Computed values

[r2SCAN+U] SrMoSiO5 (C2/c): specific heat at constant volume at 298 K = 0.492 J/(g K)
[r2SCAN+rVV10] VO(PO4) (P4/n): specific heat at constant volume at 298 K = 0.688 J/(g K)
[r2SCAN+rVV10] PdAuF6 (P21/c): specific heat at constant volume at 298 K = 0.399 J/(g K)
[r2SCAN+rVV10] Ba2GdInSe5 (Cmc2_1): specific heat at constant volume at 298 K = 0.231 J/(g K)